DFT results

When LuPd (P21/m, #11) is calculated with hybrid DFT (HSE06), the density of states within about 0.4 eV of the Fermi energy is 0.491 states/eV per atom.

We ran BLYP on indium (R-3m, #166) and found that its density of states within about 0.4 eV of the Fermi energy is 0.656 states/eV per atom.

We ran rVV10 on ZnWSe4 (C2/c) and found that its density of states within about 0.4 eV of the Fermi energy is 0.291 states/eV per atom, its Hill shear modulus is 8.75 GPa, its VRH-averaged elastic modulus E is 24.00 GPa and its Poisson's ratio (Voigt–Reuss–Hill average) is 0.371.

When HfV4Se10 (P-3m1, #164) is calculated with rVV10, the density of states within about 0.4 eV of the Fermi energy is 0.689 states/eV per atom, the spin polarization near the Fermi level is 64.39 % and the largest single-site spin moment (m_max) is 1.200 μB.

We ran DFT (r2SCAN) on TiTaNb4N6 (P-6m2, #187) and found that its density of states within about 0.4 eV of the Fermi energy is 0.269 states/eV per atom.

We ran PBEsol+SOC on Sr8Co3Ru (Pm-3m) and found that its density of states within about 0.4 eV of the Fermi energy is 1.848 states/eV per atom, its largest single-site spin moment (m_max) is 0.862 μB and its largest single-atom μ_orb (magnitude) is 0.175 μB.

We ran DFT (r2SCAN) on SnGe4Pb7 (P3m1, #156) and found that its density of states within about 0.4 eV of the Fermi energy is 0.519 states/eV per atom.

We ran PBEsol+SOC on Fe2PdPt (I-4m2, #119) and found that its density of states within about 0.4 eV of the Fermi energy is 0.981 states/eV per atom, its largest single-site spin moment (m_max) is 2.922 μB and its largest single-atom μ_orb (magnitude) is 0.089 μB.

When LaNi4Ge (Cmmm, #65) is calculated with optB88-vdW, the density of states within about 0.4 eV of the Fermi energy is 0.646 states/eV per atom.

When HfGaSb (P4/nmm, #129) is calculated with r2SCAN+SOC, the density of states within about 0.4 eV of the Fermi energy is 0.642 states/eV per atom.

When Ta3AlC2 MAX phase (+1.5% uniaxial strain along [0001], other dimensions held) is calculated with r2SCAN+SOC, the density of states within about 0.4 eV of the Fermi energy is 0.169 states/eV per atom, the elastic strain energy is 3.604 meV per atom and the uniaxial stress (+ tensile, − compressive) is 5.819 GPa.

When Nb6C2ON3 (Cm, #8) (-2.4% biaxial strain in the (001) plane) is calculated with r2SCAN+SOC, the density of states within about 0.4 eV of the Fermi energy is 0.147 states/eV per atom, the elastic strain energy is 24.36 meV per atom and the mean in-plane normal stress in the tension-positive convention is -14.37 GPa.

We ran DFT (PBEsol) on manganese distannide (I4/mcm, #140) and found that its density of states within about 0.4 eV of the Fermi energy is 0.617 states/eV per atom, its spin polarization near the Fermi level is -27.83 % and its largest single-site spin moment (m_max) is 2.244 μB. Experimentally, MnSn2 (I4/mcm) has an ordered moment of 2.33 μB (tetragonal, for Mn, 4.2 K).

When IrSn (Cmcm, #63) is calculated with HISS, the density of states within about 0.4 eV of the Fermi energy is 0.283 states/eV per atom.

We ran TASK on CuC2P3 (Cmcm, #63) and found that its density of states within about 0.4 eV of the Fermi energy is 0.278 states/eV per atom.

We ran DFT (PBEsol) on TaTi2N3 (P31m, #157) and found that its density of states within about 0.4 eV of the Fermi energy is 0.680 states/eV per atom.

We ran DFT (LDA) on CuNi5B6 (Cm, #8) and found that its density of states within about 0.4 eV of the Fermi energy is 0.267 states/eV per atom.

We ran DFT (PBEsol) on Mo2Ru (Fd-3m, #227) and found that its density of states within about 0.4 eV of the Fermi energy is 0.730 states/eV per atom and its maximum phonon frequency at Γ (simulation cell) is 382.6 cm⁻¹.

We ran HISS on IrGa (Pnma, #62) and found that its density of states within about 0.4 eV of the Fermi energy is 0.436 states/eV per atom.

When Ba6AlGaO10 (I-42m, #121) is calculated with hybrid DFT (HSE06), the density of states within about 0.4 eV of the Fermi energy is 0.634 states/eV per atom and the mixing energy relative to Ba3AlO5 and Ba3GaO5 in the I4/mcm structure is 0.375 meV per atom.

When Ba4Mg2PdAuSn4 (Imm2, #44) is calculated with hybrid DFT (HSE06), the density of states within about 0.4 eV of the Fermi energy is 0.657 states/eV per atom.

When Sr4MnPdO6 (C2/m) is calculated with DFT (LDA), the density of states within about 0.4 eV of the Fermi energy is 0.176 states/eV per atom, the spin polarization near the Fermi level is -26.99 % and the largest single-site spin moment (m_max) is 3.213 μB.

We ran DFT (PBEsol) on Pd4SiGe (Imma, #74) and found that its density of states within about 0.4 eV of the Fermi energy is 0.198 states/eV per atom.

When PbGe5C2 (Pmm2, #25) is calculated with hybrid DFT (HSE06), the density of states within about 0.4 eV of the Fermi energy is 0.042 states/eV per atom.

We ran DFT (PBEsol) on La8AgAuAl2 (I4/mmm, #139) (+1.5% shear strain between [100] and [001]) and found that its density of states within about 0.4 eV of the Fermi energy is 1.010 states/eV per atom, its elastic strain energy is 0.530 meV per atom and its σ_shear is 0.389 GPa.

We ran DFT (PBEsol) on La2AuAg3 (Pmm2, #25) and found that its density of states within about 0.4 eV of the Fermi energy is 0.744 states/eV per atom.

When TaNb6VSe4 (I4mm, #107) is calculated with HSE06+D3(BJ), the density of states within about 0.4 eV of the Fermi energy is 0.407 states/eV per atom, the maximum phonon frequency at Γ (simulation cell) is 295.6 cm⁻¹ and the mixing energy relative to TaNb3Se2 and Nb3VSe2 in the P4mm structure is 13.27 meV per atom.

We ran DFT (r2SCAN) on MgZr2 (C2/m) and found that its density of states within about 0.4 eV of the Fermi energy is 0.743 states/eV per atom.

When Zr5TaAl3C3 (Cm, #8) is calculated with rev-vdW-DF2, the density of states within about 0.4 eV of the Fermi energy is 0.455 states/eV per atom.

When CoPb2 (I4/mcm, #140) is calculated with WC, the density of states within about 0.4 eV of the Fermi energy is 0.973 states/eV per atom.

We ran vdW-DF2 on HfZrW2V4Ge4 (I4mm, #107) and found that its density of states within about 0.4 eV of the Fermi energy is 0.619 states/eV per atom.

We ran WC on Zr3Sc3Ru2Rh4 (I4/mmm, #139) and found that its density of states within about 0.4 eV of the Fermi energy is 0.517 states/eV per atom.